DFT results

| Formula | Space group | Case | Theory | Remark | Result |
|---|---|---|---|---|---|
| Ge dangling bond back-bonded to two Ge and one O near the GeO₂/Ge(001) interface | - | Ge side of interface 1, d = 0.8 Å | TASK | one site in one model; the same calculation in HSE06 failed its lab check on Si and SiC | transition level above valence band of Ge (0/-1) 0.22 eV |
| the reaction W(CH3)2* → W(CH2)(CH3)* + H* on Si-terminated tetragonal WSi2(112) | - | - | harmonic transition-state theory on r2SCAN+rVV10//rev-vdW-DF2 | the same calculation in rev-vdW-DF2 missed its lab check on barriers; the barrier may be too low, as DFT didn't follow the whole path | log10 of the forward rate constant in s⁻¹ (200 °C) 6.2; log10 of the forward rate constant in s⁻¹ (300 °C) 7.4; log10 of the forward rate constant in s⁻¹ (400 °C) 8.2; log10 of the backward rate constant in s⁻¹ (300 °C, per site at unit coverages) 3.5 |
| gaseous GaHEt | - | name: ethylhydridogallium | binary-encounter-Bethe (BEB) theory on Hartree-Fock orbitals with an ωB97M-V threshold | not checked against measurements | peak total electron-impact ionization cross section 9.47 Å²; electron energy at the peak of the ionization cross section 69 eV |
| low-density a-InGaZnO₄ (ρ = 4.75 g/cm³) | - | Ga atom (bonded to 4 O; 3.65 Å from the defect) at interstitial H (charge -1; as H on metal; nearest metals In at 1.8 Å, Ga at 2.7 Å, Zn at 2.8 Å, Ga at 3.1 Å and In at 3.3 Å) | r²SCAN | such values missed their lab check; a learned potential made the glass; usually not the lowest form at this charge | quadrupole coupling C_Q of ⁷¹Ga 24.8 MHz; field-gradient asymmetry η 0.85 |
| amorphous In-Ga-Zn oxide (In:Ga:Zn = 2:2:1) | - | O atom (bonded to 2 In and 2 Ga at 1.89 to 2.39 Å), defect-free, quenched sample 2 | LAK on r2SCAN geometries | such values missed their lab check; a learned potential made the glass | quadrupole coupling C_Q of ¹⁷O 2.67 MHz |
| the gas-phase dissociation AlMe2F → AlMe2 + F | - | - | B2GP-PLYP-D3(BJ)//ωB97X-D3(BJ) | not checked against measurements | bond dissociation energy at 0 K 6.89 eV |
| H interstitial close to the Si(001)/Si₄O₅N₂ interface | - | 0.9 Å into the Si from interface 1, bonded to 1 N at charge +1, bonded to 1 Si at charge -1, Fermi level at the VBM of Si, against H2 molecules | r²SCAN | one site in one model; a lower state of another sort isn't counted; not checked against measurements | formation energy (charge 0) 1.37 eV |
| adsorbed IrI₃ on Al/Ir-terminated IrAl(110) | - | - | r2SCAN+rVV10//rev-vdW-DF2 | the same calculation in rev-vdW-DF2 missed its lab check; some starts fell apart, so it may be short-lived | adsorption energy (negative if bound) -6.32 eV; formation energy (against Ir(s), HI(g) and H2(g)) -4.34 eV |
| bare Ru(0001) | - | bis(cyclopentadienyl)ruthenium adsorbed, 1.01 nm² cell, gas at 10 Pa | transition-state theory on r2SCAN+rVV10 | crowded by its periodic images; the adsorbed molecule has a nearly broken bond | log10 of the equilibrium fractional coverage by the intact molecule, ignoring reactions (250 °C) 0.0 |
| ZrO₂ (Pca2₁) doped with Ti at 6.25% of the cation sublattice | - | epitaxially strained to the (001) plane of the polar phase at -3% biaxial strain, in its own lowest-energy orientation, single Zr₃₀Ti₂O₆₄ SQS | r2SCAN+rVV10 | - | mean Bader charge of Ti 2.35 e; mean Bader charge of Zr 2.69 e; mean Bader charge of O -1.33 e |
| OH-terminated α-cristobalite SiO₂(101) bearing 4.9 single Si–OH groups per square nanometer | - | Al atom (in C3H7AlO; bonded to O, and to 2 O of the surface) of the adsorbed product of the step O-AlMe(OiPr)* + H → O-Al(OiPr)* + CH4 (earlier: AlMe2(OiPr) monomer binds at O-H and loses Me as CH4), adsorbate coverage of 0.61 per nm² | r2SCAN on r2SCAN+rVV10 geometries | the product may have lower forms | Bader charge of Al (ground state) 1.75 e; Bader charge of Al (with the core hole, counting its charge) 2.22 e; local spin moment of Al (ground state) 0.24 μB; local spin moment of Al (with the core hole) 0.35 μB; adsorbate's gain of Bader electrons with the core hole (which overstates the charge transfer) 0.33 |
| SiMe2Cl2 adsorbed on hydroxylated α-Al2O3(0001), with 15.3 bridging OH per nm² | - | not dissociated, surface concentration 0.73E14 cm-2 | rev-vdW-DF2//r2SCAN+rVV10 | not checked against measurements | adsorption energy (negative if bound) -0.49 eV |
| W(110)-supported In3 cluster | - | unreacted adsorbed state | r2SCAN+rVV10 | this method missed its lab check | energy of the heaped or upright form less the flat-lying form 1.36 eV |
| otherwise H-covered Si(001)-2×1 | - | band of the bend of GeH bonded to Ge and two Si (2 modes per cell) at the reacting site after the step SiH3CH3(g) → SiH2CH3* + H* (at the two atoms of one dimer (bare Ge and bare Ge)), 2.4 nm² cell | r2SCAN+rVV10 | the product may have lower forms | harmonic wavenumber of the band's lowest mode 559 cm-1; harmonic wavenumber of the band's highest mode 571 cm-1 |
| amorphous In-Ga-Zn oxide (In:Ga:Zn = 2:1:2) | - | In atom (bonded to 6 O; 3.78 Å from the defect) at interstitial H (charge -1; as H on metal; nearest metals Zn at 1.6 Å, In at 2.0 Å, Zn at 2.8 Å, Zn at 3.5 Å and Zn at 3.6 Å) | r²SCAN | such values missed their lab check, which had only other elements; a learned potential made the glass; usually not the lowest form at this charge | quadrupole coupling C_Q of ¹¹⁵In -264 MHz; field-gradient asymmetry η 0.15 |
| amorphous WO₃ with 4.1 OH/nm² (model of the native oxide on W) | - | HfCl4 adsorbed on a full inhibitor layer of bis(dimethylamino)dimethylsilane (bound by SiMe2(NMe2)2 + 2 H* → SiC4H13N* + C2H7N; 2.0 per nm²), in-plane cell area 1.46 nm² | transition-state theory on r2SCAN+rVV10 | not checked against measurements; one patch of a glass that a learned potential made; other bonds change too; with estimated vibrations | Arrhenius activation energy of molecular desorption (250 °C) 1.34 eV; log10 of the prefactor of molecular desorption in s⁻¹ (250 °C) 17.8; log10 of the rate constant of molecular desorption in s⁻¹ (150 °C) 1.9; log10 of the rate constant of molecular desorption in s⁻¹ (250 °C) 4.9; log10 of the rate constant of molecular desorption in s⁻¹ (350 °C) 7.0 |
| the reaction HCO* → CO* + H* on Sc/Si-terminated ScSi(010) (axes c < a < b) | - | - | RPBE//rev-vdW-DF2 | not checked against measurements; the program warned about an electronic state | reaction energy (each species adsorbed separately) -0.11 eV |
| m-HfO₂ | - | substitutional Ni impurity at the Hf site (Ni_{Hf}), charge -2, spin 1, about C1 symmetry, nucleus: O with 1 Ni at 1.97 Å and 2 Hf at 1.97 to 2.06 Å, 1.97 Å from the atom with the most spin | HSE | - | principal ¹⁷O hyperfine value (smallest in size) -19.2 MHz; principal ¹⁷O hyperfine value (middle in size) -19.4 MHz; principal ¹⁷O hyperfine value (largest in size) -34.2 MHz; core-polarization part of the isotropic ¹⁷O hyperfine coupling 3.09 MHz |
| gaseous MoHF3⁻ | - | anion of: trifluorohydridomolybdenum | ωB97M-V//ωB97X-D3(BJ) | - | ground-state spin multiplicity 4 |
| reaction Ti(N(CH3)2)CpN* + H* → TiCpN* + HN(CH3)2* on N/Ti-terminated TiN(100) | - | - | RPBE//rev-vdW-DF2 | this method puts whole depositions too far uphill | reaction energy (each species adsorbed separately) 0.33 eV |
| Σ57 (227)[1-10] symmetric tilt grain boundary in fcc Cu | - | - | RPBE | the same calculation in r2SCAN missed its lab check; a lower structure may exist | grain boundary energy 0.522 J/m² |
| a free-standing (010) film of 6 cation layers cut from monoclinic (P21/c) ZrO2 | - | with 2 × (O replaced by NH) on each face per 27 Å² cell | one-shot HSE06 on r2SCAN+rVV10 orbitals and geometries | not checked against measurements; sensitive to the arrangement of H | change in ionisation energy from the bare film (from the bulk band edge, mean of both faces) -2.13 eV |
| Al | Fm-3m, no. 225 | substitutional-interstitial Ti-N pair (Ti on the Al site), supercell of 108 sites, pair distance 3.51 Å, 2 shared host neighbours, N with 4 neighbouring Al | PBEsol on rescaled r2SCAN geometries | not checked against measurements; takes r2SCAN's k-mesh correction, which is too large for this functional; the interaction reaches far, so further shells and periodic images may matter | binding energy (positive if they attract) -0.156 eV |
| the reaction Mo(CH3C(O)CC(CH3)O)(acac)* → Mo(acac)* + CH3C(O)CC(CH3)O* on Mo(110) | - | acac: acetylacetonate | optB88-vdW//rev-vdW-DF2 | the same calculation in rev-vdW-DF2 missed its lab check; the barrier may be too low, as DFT didn't follow the whole path; the barrier may be far too high, as the path may not begin at the reactant's lowest pose; DFT didn't follow the whole path | activation barrier from the adsorbed reactant 1.67 eV |
| B substitutional at the S site of freestanding single-layer 1T-HfS₂ | - | - | rev-vdW-DF2 | depends on the cell's size; such values missed their lab check | transition level above valence band (0/-2) 1.61 eV; transition level below conduction band (0/-2) -0.39 eV; transition level relative to the vacuum level (0/-2) -4.91 eV |
| gas-phase dissociative electron attachment e⁻ + TiCl2(OEt) → TiCl(OEt)⁻ + Cl | - | - | r2SCAN-D4//ωB97X-D3(BJ) | not checked against measurements | thermochemical threshold energy at 0 K 4.19 eV |
| a-Si₃N₄ surface bearing 4.3 NH₂ groups and 4.3 NH groups per nm² | - | reaction N-H* + HBpin → N-B(pin)* + H2 (HBpin = pinacolborane), in-plane cell area 1.16 nm² | r2SCAN+rVV10 | its edge-sharing tetrahedra may be unusually reactive; one patch of a glass that a learned potential made; the slab has a lower form | length of the new B-N bond in the product 1.40 Å |
| Co(cyclo[CCHCHCHCH]) adsorbed on Co(0001) | - | - | rev-vdW-DF2 | this method missed its lab check | formation energy (against Co(s), CH4(g) and H2(g)) 5.82 eV |
| interstitial O in amorphous In-Ga oxide (In:Ga = 1:5) | - | at a site where it rests at charge 0 as a peroxide ion, with O bonded to Ga at 1.88 Å, In at 2.13 Å, and O bonded to Ga at 1.96 Å, Ga at 1.98 Å | HSE | a learned potential made the glass; not checked against measurements, and a related check on crystals missed; one site in one model | transition level above valence band (0/-2) 1.90 eV |
| Si3Ge (P-4m2) with B on 12.5% of the Ge sites (1.5×10²¹ cm⁻³) | - | ordered alloy, periodic array of neutral dopants, at the undoped r2SCAN lattice, no spin-orbit coupling | TASK on r2SCAN geometries | the same calculation in HSE06 missed its lab check | calculated change in the band gap on doping (between the host-like band edges) 0.006 eV |
| gaseous SiHMeCl | - | name: chlorohydrido(methyl)silicon | ωB97X-D3(BJ) | - | Si-H distance (center to ligand) 1.489 Å; Si-C distance 1.869 Å; Si-Cl distance 2.063 Å; C-Si-Cl angle 109 degrees; C-Si-H angle 112 degrees; Cl-Si-H angle 107 degrees |
| Si at the coincidence interface of Rh(111) with O-terminated α-quartz SiO2(0001) | - | substituting on the most compressed Rh site, one solute atom per 0.81 nm², matched at 13:4 surface cells, rotated by 13.9°, SiO2 strained by -1.5% and -1.5% | r²SCAN | not checked against measurements; an idealized interface, with no sites tried inside the SiO2; a lower, rearranged form isn't counted | segregation energy from a substitutional site in bulk Rh (negative if bound) -1.25 eV |